Simulation summary

intermetallic FePt2Ni (space group P4/mmm), +2.25% [110]/[001] shear strain / DFT-LDA / DOS near EF (about ±0.2 eV): 1.085 states/eV per atom / mean Fermi speed: 2.840 10⁵ m/s / spin polarization near EF: -54.27 % / largest atomic spin magnetic moment: 2.934 Bohr magnetons / ΔE vs. the undeformed cell: 2.772 meV atom⁻¹ / shear stress: 3.081 GPa
In2AsB2P5 (space group I-4m2) / HSE / DOS near EF (about ±0.2 eV): 0.388 states/eV per atom
LaGaAsBi (space group C2221), at 1.5 GPa / r²SCAN / DOS near EF (about ±0.2 eV): 0.076 states/eV per atom
SnTaMoS6 (tin tantalum molybdenum sulfide) (space group P3m1) / HSE / DOS near EF (about ±0.2 eV): 0.214 states/eV per atom
SrMoFeP2 (space group I-4m2) / GGA-PBEsol / DOS near EF (about ±0.2 eV): 0.689 states/eV per atom / spin polarization near EF: -33.65 % / Voigt–Reuss–Hill shear modulus: 35.94 GPa / Hill-averaged Young's modulus: 94.91 GPa / C11: 149.2 GPa / C12: 93.15 GPa
intermetallic TiIr2Ni (space group I-4m2), constrained to the TiCo2Ni lattice / r²SCAN / DOS near EF (about ±0.2 eV): 1.076 states/eV per atom / mean Fermi speed: 2.224 10⁵ m/s / spin polarization near EF: 7.80 % / largest atomic spin magnetic moment: 0.051 Bohr magnetons
Pb3SiSe (space group Imma) / vdW-DF-C09 / DOS near EF (about ±0.2 eV): 0.380 states/eV per atom
ZrTi2Se6 (space group C2/m) / DFT-LDA / DOS near EF (about ±0.2 eV): 0.246 states/eV per atom
SrPdF5 (strontium palladium fluoride) (space group Immm), constrained to the CaPdF5 lattice / GGA-PBEsol / DOS near EF (about ±0.2 eV): 0.103 states/eV per atom
intermetallic Ir2CoAl3 (space group P4/mmm) / r²SCAN-L / DOS near EF (about ±0.2 eV): 0.197 states/eV per atom / spin polarization near EF: 40.22 % / largest atomic spin magnetic moment: 0.574 Bohr magnetons
intermetallic WRu2Ni3Al4 (space group P4mm) / GGA-PBEsol / DOS near EF (about ±0.2 eV): 0.606 states/eV per atom
NbMo (space group R-3m) / TPSS / DOS near EF (about ±0.2 eV): 0.878 states/eV per atom / mean Fermi speed: 5.886 10⁵ m/s